Simulation summary

crystal, space group, case, theory, average volume per atom [Å³ per atom]
CsNa2RhCl6, R-3, at 6 GPa, PBEsol, 22.6
Sc5AgS8, "F-43m, #216", -, PET-MAD-S 1.6 (machine-learned potential), 22.1